{"formula": "FeGa2Al6", "sg": "P-62m", "case": "(10-10) surface, 18.2 Å film", "xc": "LDA", "work function [eV]": 4.20}
{"formula": "monoclinic BaPdIn", "sg": "C2/m, No. 12", "case": "(110) facet, 8.8 Å thick", "xc": "TM", "work function [eV]": 3.47}
{"formula": "tetragonal Mg3RhAg2", "sg": "P4/mmm, No. 123", "case": "(101) facet, 9.1 Å thick", "xc": "r2SCAN+SOC", "work function [eV]": 3.76}
{"formula": "orthorhombic La5IrGa2", "sg": "Pbam, No. 55", "case": "(010) facet, 6.0 Å thick", "xc": "r2SCAN", "work function [eV]": 2.60}
{"formula": "orthorhombic Ti3SiO", "sg": "Cmcm, No. 63", "case": "(110) facet, 11.9 Å thick", "xc": "PBEsol", "work function [eV]": 3.67}
{"formula": "tetragonal IrGaAl4", "sg": "I4_1/amd, No. 141", "case": "(010) facet, 10.5 Å thick", "xc": "r2SCAN+rVV10+SOC", "work function [eV]": 4.61}
{"formula": "Ag2CuZn3", "sg": "Cmmm", "case": "(010) surface, 6.3 Å film", "xc": "PBEsol", "work function [eV]": 4.57}
{"formula": "Ti2Ru", "sg": "Cmcm", "case": "(001) surface, 11.0 Å film", "xc": "PBEsol", "work function [eV]": 4.53}
{"formula": "Pd5SnSe2", "case": "neutral Sn-on-Se antisite in a sheet, 32-atom cell", "xc": "r2SCAN", "remark": "doubtful", "work function [eV]": 5.10}
{"formula": "trigonal NiCu5", "sg": "P-3m1, No. 164", "case": "(10-10) facet, 8.7 Å thick", "xc": "HISS", "remark": "doubtful", "work function [eV]": 4.26}
{"formula": "SrMgGaGe2", "sg": "I-4m2", "case": "(100) surface, 6.5 Å film", "xc": "rev-vdW-DF2", "work function [eV]": 3.98}
{"formula": "hexagonal Hf6GaBi2", "sg": "P-62m, No. 189", "case": "(10-10) facet, 13.1 Å thick", "xc": "HSE12s", "work function [eV]": 3.78}